First-principles data

| crystal | symmetry | method | average volume per atom [Å3/atom] |
|---|---|---|---|
| monoclinic Sc$_{3}$Pt$_{4}$Zn$_{2}$ | C2/m, monoclinic | HSE06 | 17.0 |